First-principles data

When CuO (copper monoxide) [#131] ((001) in-plane biaxial strain of +0.5%) is calculated with revPBE, the N(E) within ~0.2 eV of EF is 0.567 states/eV per atom, the mean Fermi velocity ⟨vF⟩ is 2.909 10⁵ m/s, the energy relative to the unstrained structure is 0.216 meV atom⁻¹ and the mean biaxial stress (tension positive) is 0.887 GPa.
When Ir2Pt2GeSi3 [#6] ((001) in-plane biaxial strain of +2%) is calculated with r²SCAN, the N(E) within ~0.2 eV of EF is 0.142 states/eV per atom, the energy relative to the unstrained structure is 12.34 meV atom⁻¹ and the mean biaxial stress (tension positive) is 6.405 GPa.
We ran AM05 on La3Ag [#194] (3 GPa) and found that its N(E) within ~0.2 eV of EF is 1.165 states/eV per atom.
We ran PBEsol on TiCoNiAl [#99] and found that its N(E) within ~0.2 eV of EF is 0.937 states/eV per atom and its mean Fermi velocity ⟨vF⟩ is 2.645 10⁵ m/s.
When MoNiCuAl [Pmmm] (+1% biaxial strain in the (001) plane) is calculated with AM05, the N(E) within ~0.2 eV of EF is 1.068 states/eV per atom and the mean Fermi velocity ⟨vF⟩ is 2.495 10⁵ m/s.
We ran r²SCAN on NiAs-type nickel monotelluride and found that its N(E) within ~0.2 eV of EF is 0.599 states/eV per atom and its mean Fermi velocity ⟨vF⟩ is 4.883 10⁵ m/s.
When a sheet of TaS2 is calculated with r²SCAN, the N(E) within ~0.2 eV of EF is 0.737 states/eV per atom.
When a sheet of SnMoSe4 is calculated with PBE, the N(E) within ~0.2 eV of EF is 0.356 states/eV per atom.
When InSb (indium monoantimonide) [#123] (Cmmm starting structure) is calculated with PBE, the N(E) within ~0.2 eV of EF is 0.543 states/eV per atom, the mean Fermi velocity ⟨vF⟩ is 9.497 10⁵ m/s and the energy relative to the P4/mmm phase is 0.00 meV atom⁻¹.
We ran MS2 on Sb2OTe2 [#129] (remark: doubtful) and found that its N(E) within ~0.2 eV of EF is 0.072 states/eV per atom.
We ran r²SCAN on Hf2Ge [#140] ((100) in-plane biaxial strain of +1.5%) and found that its N(E) within ~0.2 eV of EF is 0.350 states/eV per atom and its mean biaxial stress (tension positive) is 4.327 GPa.
We ran PBEsol on Na2BaNBr [#123] ((110) in-plane biaxial strain of +1%) and found that its N(E) within ~0.2 eV of EF is 0.320 states/eV per atom, its energy relative to the unstrained structure is 1.009 meV atom⁻¹ and its mean biaxial stress (tension positive) is 0.676 GPa.
We ran PBE on TiPtP2Cl2 [#10] (remark: doubtful) and found that its N(E) within ~0.2 eV of EF is 0.296 states/eV per atom.
When TiNbN2 [#187] (in the unit cell of HfNbN2) is calculated with PBE, the N(E) within ~0.2 eV of EF is 0.536 states/eV per atom and the mean Fermi velocity ⟨vF⟩ is 3.141 10⁵ m/s.
When V3BiSb [#166] ((0001) in-plane biaxial strain of -0.5%) is calculated with LDA, the N(E) within ~0.2 eV of EF is 1.037 states/eV per atom.
We ran PBEsol on Cd4Te3Se [#221] and found that its N(E) within ~0.2 eV of EF is 0.384 states/eV per atom, its arithmetic mean of the Voigt and Reuss shear moduli is 24.02 GPa, its E_VRH is 63.48 GPa, its elastic constant C11 is 108.8 GPa, its elastic constant C12 is 34.53 GPa and its elastic constant C44 is 17.82 GPa.
We ran PBE on Si2CGe [#160] (ε_biax = +1.6% in the (0001) plane, all other strains zero) and found that its N(E) within ~0.2 eV of EF is 0.199 states/eV per atom and its mean biaxial stress (tension positive) is 2.483 GPa.
We ran PBEsol on VO2 (vanadium(IV) oxide) [#225] (6 GPa) and found that its N(E) within ~0.2 eV of EF is 0.636 states/eV per atom, its mean Fermi velocity ⟨vF⟩ is 1.510 10⁵ m/s, its electron spin polarization in an energy window around EF is 100 % and its largest local magnetic moment (spin contribution) is 1.084 μ_B.
When nickeline (NiAs) [P63/mmc] (-1.6% biaxial strain in the (0001) plane) is calculated with RPBE+SOC, the N(E) within ~0.2 eV of EF is 0.541 states/eV per atom.
When CaC2-type LuC2 [I4/mmm] is calculated with PBEsol, the N(E) within ~0.2 eV of EF is 0.230 states/eV per atom and the mean Fermi velocity ⟨vF⟩ is 10.27 10⁵ m/s.
When In4NPAs2 [#160] (under uniaxial strain of -4.5% in the [0001] direction, other dimensions fixed) is calculated with PBE, the N(E) within ~0.2 eV of EF is 0.081 states/eV per atom, the energy relative to the unstrained structure is 19.72 meV atom⁻¹ and the uniaxial tensile stress (negative in compression) is -5.606 GPa.
We ran r2SCAN+rVV10 on Ta2Zr2C3Si [#160] and found that its N(E) within ~0.2 eV of EF is 0.289 states/eV per atom.
We ran BLYP on Au2AgSn [#187] ((0001) in-plane biaxial strain of +0.8%) and found that its N(E) within ~0.2 eV of EF is 0.486 states/eV per atom, its mean Fermi velocity ⟨vF⟩ is 7.522 10⁵ m/s, its energy relative to the unstrained structure is 0.270 meV atom⁻¹ and its mean biaxial stress (tension positive) is 0.428 GPa.
When CoFe [#65] (uniaxial [001] strain of +0.5%) is calculated with vdW-DF, the N(E) within ~0.2 eV of EF is 0.858 states/eV per atom, the mean Fermi velocity ⟨vF⟩ is 3.581 10⁵ m/s, the electron spin polarization in an energy window around EF is -66.21 % and the largest local magnetic moment (spin contribution) is 2.565 μ_B. Experimentally, unstrained CoFe (Pm-3m) has an ordered moment of 2.9 μB (for Fe).